Calculations on the reaction O-H* + Si(OEt)4 → O-Si(OEt)3* + EtOH (first ligand exchange) on low-cristobalite SiO2(101) with 4.9 single silanol groups per square nanometre (periodic surface cell, 1.63 nm²) with ωB97M-V//r2SCAN+rVV10 (remark: not checked against measurements) yield an adsorption energy before reaction (negative if bound) of -1.33 eV, a ΔE_rxn from the separated reactants to the separated products of -0.92 eV, an energy of the separated products relative to the separated reactants, at the best site found of -1.08 eV, a reaction energy ΔE, separated reactants → adsorbed products (before desorption) of -1.48 eV and an energy of desorption of the gaseous product of 0.56 eV.
Calculations on the reaction SiF4(g) → SiF3* + F* (dissociative adsorption) at the two atoms of one dimer (bare Si and bare Si) on otherwise Cl-terminated Si(001)-(2×1) (slab area 2.36 nm² per cell) with RPBE//r2SCAN+rVV10 (remark: not checked against measurements) yield a reactant adsorption energy (negative if bound) of 0.12 eV and a product energy relative to the isolated reactants of -1.01 eV.